Simulation summary

compound & symmetry & system & functional & E_vac − E_VBM [eV] \\
\hline
Ba2PSbSn & P2_1/m, #11 & (010) slab, thickness t = 9.2 Å & MS-PBEl & 3.5 \\
strontium indium tin oxide SrIn2SnO6 & - & slab cut parallel to the (11-20) plane, thickness ≈ 11 Å, indices referred to the ordered cell, S substituted for the outermost O & DFT-PBEsol & 6.4 \\
Ag2HgS3SnTe & Cm, #8 & (010) slab, thickness t = 4.1 Å & HISS & 6.7 \\
α-OsP4 & P21/c & (010) surface, 14.0 Å film & DFT-r2SCAN & 5.6 \\
cesium barium iridium hydride CsBaIrH6 & F-43m, #216 & (110) slab, thickness t = 11.7 Å & vdW-DF & 3.8 \\
lanthanum aluminum tungsten oxide LaAlWO6 & P312, #149 & (11-20) slab, thickness t = 10.1 Å & HISS+SOC & 8.7 \\
AsClSr2 & R-3m, #166 & (11-20) slab, thickness t = 4.5 Å & r2SCAN+SOC & 3.6 \\
KRbS4Sb2 & C2, #5 & (100) slab, thickness t = 15.2 Å & DFT-PBEsol & 4.4 \\
HgZn2O3 & Fdd2 & (010) surface, 5.1 Å film & DFT-PBEsol & 5.9 \\
AsCuGeSe & R3m, #160 & (11-20) slab, thickness t = 3.9 Å & DFT-HSE06 & 5.7 \\
HHgI & P1, #1 & free-standing 2D crystal, layer number N = 1 & PBEsol+D3(BJ) & 5.9 \\
NdOBr (neodymium oxide bromide) & P4/nmm, #129 & (100) slab, thickness t = 4.0 Å & MVS & 6.2 \\